Calculated properties

TaTiCN (R3m, rhombohedral), substitutional Bi on the Ta site (BiTa), 1 in every 7 substituted by DFT-LDA => average DOS within approximately ±0.4 eV of the Fermi level 0.321 states/eV per atom
SnHfS4 (P-3m1, trigonal), neutral vacancy on the Hf sublattice (VHf), cell size N_atoms = 24 by PBE0 (remark: doubtful: the moment doesn't fit the electron count, so bands are partly filled on this k-mesh) => computed maximum gap around the Fermi energy 0.977 eV, computed electronic gap between occupied and empty levels 0.000 eV, total magnetic moment per cell 1 Bohr magnetons, largest on-site spin moment 0.127 Bohr magnetons
Cu3Ni (R-3m, rhombohedral), (11-20) surface, 6.2 Å slab by DFT-LDA => average DOS within approximately ±0.2 eV of the Fermi level 0.624 states/eV per atom
HfZrC2 (P4/mmm), (110) surface, 9.3 Å film by DFT (PBEsol) => work function Φ 4.1 eV